BiNbO<sub>4</sub> in #2 was studied in r²SCAN, where its net magnetic moment equals 0.0 μB per atom.
Gd3MnCl in P3m1 was studied in GGA-PBE, where its formation energy equals -0.6 eV per atom.
ReP<sub>2</sub>O<sub>7</sub> in #148 was studied in r2SCANh, where its calculated band gap equals 3.2 eV.
Nb<sub>7</sub>B<sub>4</sub>C<sub>4</sub> in #71 was studied in r²SCAN, where its net magnetic moment equals 0.0 μB per atom.